crystal	space group	case	theory	remark	result
Au₆TiY	Pmm2, orthorhombic	-	PBEsol	-	frequency of the lowest Γ-point optical mode (negative values denote imaginary frequencies) 62.35 1/cm
Sn₂AgAuNi₈	P3m1, trigonal	-	MACE-MPA-0 (machine-learned potential)	-	frequency of the lowest Γ-point optical mode (negative values denote imaginary frequencies) 34.84 1/cm
C₁₀H₁₄O₄Pt	P-1, triclinic	external pressure of 2 GPa	r2SCAN+D3(BJ)	-	frequency of the lowest Γ-point optical mode (negative values denote imaginary frequencies) 53.69 1/cm
InTlCl6	R-3	-	SOGGA11	-	frequency of the lowest Γ-point optical mode (negative values denote imaginary frequencies) 51.00 1/cm; mean high-frequency relative permittivity 4.135; n_∞ (orientational average) 2.033
magnesium chloride (MgCl₂)	-	two-dimensional (2D) nanosheet	HSE12s	-	frequency of the lowest Γ-point optical mode (negative values denote imaginary frequencies) 157.4 1/cm
Al₄CuPtCa₂	Amm2, orthorhombic	-	SevenNet-l3i5 (machine-learned potential)	-	frequency of the lowest Γ-point optical mode (negative values denote imaginary frequencies) 85.96 1/cm
Cr₂Ge₄SeTe₅	C2/m, monoclinic	-	SevenNet-0 (machine-learned potential)	-	frequency of the lowest Γ-point optical mode (negative values denote imaginary frequencies) -29.95 1/cm
TiSrH₄	R-3m, rhombohedral	external pressure of 8 GPa	r2SCAN	-	frequency of the lowest Γ-point optical mode (negative values denote imaginary frequencies) 137.4 1/cm
Zr₄Sn₄CN	C2/m, monoclinic	-	PET-OMat-S (machine-learned potential)	-	frequency of the lowest Γ-point optical mode (negative values denote imaginary frequencies) -92.86 1/cm
ordered IrGa₀.₂Al₀.₈	P4/mmm, tetragonal	-	PBEsol	-	frequency of the lowest Γ-point optical mode (negative values denote imaginary frequencies) 55.89 1/cm
C5H5ClIP	P21/m	-	rVV10	-	frequency of the lowest Γ-point optical mode (negative values denote imaginary frequencies) 14.67 1/cm
Bi₄As₂O₃	P-3m1, trigonal	-	SevenNet-l3i5+D3(BJ) (machine-learned potential)	-	frequency of the lowest Γ-point optical mode (negative values denote imaginary frequencies) -132.4 1/cm
Hf2NbS5Te	P3m1	-	rVV10	-	frequency of the lowest Γ-point optical mode (negative values denote imaginary frequencies) 19.33 1/cm
Au2TiF6	P-31m	-	LDA	-	frequency of the lowest Γ-point optical mode (negative values denote imaginary frequencies) 17.08 1/cm
ZrHfGa4	P6/mmm	-	PET-OMat-S (machine-learned potential)	-	frequency of the lowest Γ-point optical mode (negative values denote imaginary frequencies) -36.43 1/cm
Au₇Co	Fm-3m, cubic	-	PET-OMat-S (machine-learned potential)	not the ground state	frequency of the lowest Γ-point optical mode (negative values denote imaginary frequencies) 37.85 1/cm
TlHF₂	R-3m, rhombohedral	-	N12	-	frequency of the lowest Γ-point optical mode (negative values denote imaginary frequencies) -28.45 1/cm; mean high-frequency relative permittivity 2.270; n_∞ (orientational average) 1.507; linear birefringence (e-ray index minus o-ray index) -0.020
TlPbBr3	R-3c	-	PET-OMAD-S (machine-learned potential)	-	frequency of the lowest Γ-point optical mode (negative values denote imaginary frequencies) -36.77 1/cm
Hg2MgTe3	P-3m1	-	HISS	-	frequency of the lowest Γ-point optical mode (negative values denote imaginary frequencies) -77.21 1/cm
C₁₀H₁₀Br₄	P2₁/c, monoclinic	external pressure of 2 GPa	rVV10	-	frequency of the lowest Γ-point optical mode (negative values denote imaginary frequencies) 33.99 1/cm
Sn₄AuPd	P4/mmm, tetragonal	-	PBEsol	-	frequency of the lowest Γ-point optical mode (negative values denote imaginary frequencies) 48.95 1/cm
Ga₄Cr₃Mn	P4/mmm, tetragonal	-	PET-OMat-S (machine-learned potential)	-	frequency of the lowest Γ-point optical mode (negative values denote imaginary frequencies) 83.61 1/cm
PdCs₂H₆	Fm-3m, cubic	-	PET-MAD-S 1.6 (machine-learned potential)	-	frequency of the lowest Γ-point optical mode (negative values denote imaginary frequencies) 59.12 1/cm
Co₄CuV₅	P4/mmm, tetragonal	-	PBEsol	-	frequency of the lowest Γ-point optical mode (negative values denote imaginary frequencies) 70.67 1/cm
InHfSe₂	R-3m, rhombohedral	-	PET-OMat-S (machine-learned potential)	-	frequency of the lowest Γ-point optical mode (negative values denote imaginary frequencies) 19.64 1/cm
Cu₄Pt₃	R3m, rhombohedral	-	PET-OMat-S (machine-learned potential)	-	frequency of the lowest Γ-point optical mode (negative values denote imaginary frequencies) 34.04 1/cm
C₂H₈CdI₂N₄O₂	P2₁/c, monoclinic	-	SevenNet-l3i5+D3(BJ) (machine-learned potential)	-	frequency of the lowest Γ-point optical mode (negative values denote imaginary frequencies) 23.06 1/cm
CdMn3Se2Te2	R3m	-	MACE-MPA-0 (machine-learned potential)	not the ground state	frequency of the lowest Γ-point optical mode (negative values denote imaginary frequencies) 28.82 1/cm
Al₂CuAg₂	I4mm, tetragonal	-	PBEsol	-	frequency of the lowest Γ-point optical mode (negative values denote imaginary frequencies) 112.2 1/cm
C₁₀H₂I₂O₂S₂	P2₁/c, monoclinic	-	r2SCAN+D3(BJ)	-	frequency of the lowest Γ-point optical mode (negative values denote imaginary frequencies) 12.24 1/cm
Ta12NiRh3	Fm-3	-	PET-OMat-S (machine-learned potential)	-	frequency of the lowest Γ-point optical mode (negative values denote imaginary frequencies) 81.51 1/cm
NbSc₂NaO₆	R3, rhombohedral	-	MACE-MPA-0 (machine-learned potential)	-	frequency of the lowest Γ-point optical mode (negative values denote imaginary frequencies) 140.5 1/cm